First-principles data

According to HSE06+D3(BJ), a two-dimensional structure of monoclinic PtSnV2Se8 (space group C2/m, monoclinic) (2 layers) (remark: doubtful: the cells may differ in a second way, such as a distortion that only some of them made, so their differences needn't come from the stated change) has a work function of 5.9 eV.
At the r2SCAN level, the monoclinic Pt3Au2Cu4(1 0 0) surface (space group C2/m, monoclinic) (16.0 Å film) shows a work function of 4.9 eV.